DFT results

Task: estimate the GW (G0W0 from PBEsol) result for MnRh in Pm-3m (under biaxial strain of +2.4% in the (110) plane).
Answer: DOS within ~0.2 eV of E_F 0.882 states/eV per atom and spin polarization P close to the Fermi level 78.61 %

Q: What does evGW0@r2SCAN give for Rb2NaAsF6 in Fm-3m?
A: The calculated band-gap energy is 7.80 eV.

Q: What does MACE-MPA-0 (machine-learned potential) give for PbSSeSn in C2/m?
A: The enthalpy of formation is -0.49 eV/atom.

Task: estimate the PET-OMat-S (machine-learned potential) result for ordered Rb0.5Na0.5ZnAs in P-3m1.
Answer: enthalpy of formation -0.43 eV/atom

Task: estimate the r2SCAN+D3(BJ) result for ordered Sb2Te1.25S1.75 in Pm.
Answer: density 5.240 g/cc, average nearest-neighbour interatomic distance 2.621 Å, a 11.42 Å, cell length b 4.009 Å, unit-cell parameter c 12.71 Å and angle β between the conventional lattice vectors a and c 90.22 degrees

Task: estimate the DFT-PBEsol result for Ni2Pt2W in C2/m.
Answer: enthalpy of formation -0.25 eV/atom

Q: What does PET-OMat-S (machine-learned potential) give for C3Ge2Mo in P3m1 (in the MoSi2C3 lattice)?
A: The lowest optical-branch frequency at the BZ center (negative for an imaginary mode) is 82.94 cm-1.

Q: What does DFT-PBEsol give for AgAuMg2 in I-4m2?
A: The intraband plasma energy for polarisation parallel to the c axis is 5.168 eV, the ρ_0λ averaged over transport directions is 13.81 10⁻¹⁶ Ω m², the product of resistivity and electron mean free path in the ab plane is 12.30 10⁻¹⁶ Ω m², the ρ_0 × λ (∥ c) is 18.34 10⁻¹⁶ Ω m², the energy per atom referenced to the Fm-3m structure is 42.95 meV atom⁻¹ and the VRH Poisson's ratio is 0.325.